Calculated properties

* FeCoIrAl (F-43m): r2SCAN net spin moment 1.2 μ_B/atom
* LiBaAcTe3 (Cmcm): PBE net spin moment 0.0 μ_B/atom
* MgInAlF6 (F-43m): r2SCAN net spin moment 0.0 μ_B/atom
* Ce4Rh12Si (Im-3m): r2SCAN net spin moment 0.0 μ_B/atom
* CsHgBr3 (P6_3/mmc): r2SCAN+rVV10 net spin moment 0.0 μ_B/atom
* Cs3Mo2Cl9 (R3m): r2SCAN+rVV10 net spin moment 0.0 μ_B/atom
* Tl2Hg3Ge2Te8 (P222): r2SCAN+rVV10 net spin moment 0.0 μ_B/atom
* Tb2NH3 (Pn-3m): PBE (remark: 4f moments left out) net spin moment 0.0 μ_B/atom
* Ti2CuBe3 (R-3m): PBE net spin moment 0.4 μ_B/atom; vs expt.: TiBe1.5Cu0.5 (alloy, Fd-3m): saturation moment per atom 0.08 μB (from spontaneous magnetization)
* Ni3Ge (I4/mmm): r2SCAN net spin moment 0.0 μ_B/atom
* Ni8Sn (I4/mmm): r2SCAN net spin moment 0.5 μ_B/atom
* LiCuMnS2 (Fdd2): HSE06 net spin moment 0.0 μ_B/atom
* Mn4B3C (Pm): r2SCAN net spin moment 1.1 μ_B/atom
* SrAuIn (Pnma): r2SCAN net spin moment 0.0 μ_B/atom
* LiNdAs2 (P4/nmm): PBE (remark: 4f moments left out) net spin moment 0.0 μ_B/atom
* SnB2O3F2 (P31m): PBE net spin moment 0.0 μ_B/atom
* CoTiAs2O6 (P2_1/c): r2SCAN+U net spin moment 0.0 μ_B/atom
* CaBe2Si2 (I4/mmm): PBE net spin moment 0.0 μ_B/atom
* cubic germanium(II) telluride: r2SCAN net spin moment 0.0 μ_B/atom
* BaFeCrF7 (C2): r2SCAN net spin moment 0.0 μ_B/atom
* PdSnF6 (Fm-3m): r2SCAN net spin moment 0.0 μ_B/atom
* AgAl3Te5 (C222_1): r2SCAN net spin moment 0.0 μ_B/atom
* Cs3Zr2Cl9 (R-3): r2SCAN+rVV10 (remark: the magnetic order is undecided) net spin moment 0.1 μ_B/atom
* magnesium hydroxide fluoride (P2_1/m): vdW-DF3-opt2 net spin moment 0.0 μ_B/atom
* SrCu4As2 (R-3m): PBE net spin moment 0.0 μ_B/atom
* KLiFeS2 (Cm): r2SCAN net spin moment 0.0 μ_B/atom
* MnFeO4 (Imma): HSE06 net spin moment 0.0 μ_B/atom
* Ca2Pm3S4 (P-3m1): r2SCAN+rVV10 (remark: 4f moments left out) net spin moment 0.0 μ_B/atom
* iron tetrapolyvanadate (C2/m): r2SCAN+U net spin moment 0.0 μ_B/atom
* hcp iron(I) hydride (P6_3/mmc): r2SCAN net spin moment 1.3 μ_B/atom; vs expt.: FeH (ε' (double hcp), P63/mmc): saturation moment per atom 1.1 μB (0 K, approximate, x about 1)
* ThNi2 (P6/mmm): r2SCAN net spin moment 0.0 μ_B/atom
* Ag2CoF6 (Pc): r2SCAN net spin moment 0.0 μ_B/atom